Computed values

Within LDA, a sheet of NaAlP2Se6 [C2] (2 layers) is found to have an ionization potential (IP) of 6.20 eV. Within r²SCAN, monoclinic Fe4Bi2SO8 [Pm] (two solute atoms near each other) (remark: not the ground state; doubtful) is found to have a total spin moment ms of the cell of 32 μB and a defect pairing energy (negative when pairing is favourable) of 0.690 eV. Within LDA, Te substituting for P (4-fold site) in MgP4 [P-1] (1 in 24) (remark: doubtful: it includes the strain energy of another functional's geometry) is found to have a ΔE_sub of 1.18 eV. trigonal Pt2Sn2S3Se5 [P3m1] was studied in HSE06, where its N(E) within ~0.4 eV of EF equals 0.093 states/eV per atom.